First-principles data

Compound & Theory & Remark & Segregation energy of the defect from the TiN lattice interior (negative = trapped at the boundary) [eV] \\
\hline
diffusion of the interstitial Cu along the Σ3 (112)[1-10] symmetric tilt grain boundary in rock-salt TiN & r²SCAN & not checked against measurements & -6.01 \\